Rb2LiPS4 (space group C2/c, No. 15); r²SCAN; formation energy from the elements -1.19 eV/atom
BaNi2S2 (space group I4/mmm); r²SCAN; hyperbolic bandwidth 0.00 eV; CIE 1976 a,b chroma 7; L* colour parameter 62; CIELAB a* -1; b* (yellowness/blueness) 7; lowest plasma energy E_p over electric-field directions 0.73 eV
Pd5InGe (palladium indium germanide) (space group I4mm, No. 107); r²SCAN; net magnetization 0.00 μB/atom
intermetallic CsRbAu2 (space group Fm-3m, No. 225), carriers: holes; PBEsol, with the gap widened to HSE06's; high-frequency dielectric constant with the band gap corrected to the HSE06 value 5.3; total (electronic + ionic) dielectric constant with the gap shifted to that of HSE06 9.9
ZrNb3Sn2C2 (space group P3m1); GGA-PBEsol; ρ 8.21 g/cm³; total density of states (TDOS) at E_F 0.52 per eV per atom
SrBiO2Br (space group Cmcm, No. 63); HSE; formation energy from the elements -1.98 eV/atom
TlNbCl6 (thallium niobium chloride) (space group C2/c, No. 15); r²SCAN+rVV10; ρ 4.12 g/cm³; E_compound − E_competing phases -45 meV/atom; cohesion energy 3.66 eV/atom
Tb3Te4Br (space group Pnma, No. 62); r²SCAN (remark: 4f moments left out); net magnetization 0.00 μB/atom
RhTe3 (rhodium telluride) (space group C2/m, No. 12), wavelength: 633, thickness: 10; r²SCAN; b* (yellowness/blueness) -1; CIE 1976 a,b chroma 2; integrated solar absorptance A_sol of an optically flat surface 47 %; daylight transmittance at a film thickness of 10 nm 19 %; hyperbolic bandwidth 0.11 eV; difference in reflectivity between polarization directions at a wavelength of 633 nm 15 points
Mg4HgIn (space group Pmmm); r²SCAN; ρ 5.26 g/cm³; cohesion energy 1.74 eV/atom; total density of states (TDOS) at E_F 0.325 per eV per atom
AlWO4 (space group C2/m), gap: HSE06, wavelength: 589, thickness: 500; an independent-particle absorption spectrum (r²SCAN, shifted to HSE06's gap); calculated blueshift of the optical absorption onset from the electronic band gap 0.09 eV; index of refraction at 589 nm 2.43; refractive-index anisotropy at 589 nm 0.523
intermetallic LaNiBi (space group F-43m, No. 216); r²SCAN; ρ 8.96 g/cm³; E_compound − E_competing phases 115 meV/atom; cohesion energy 4.38 eV/atom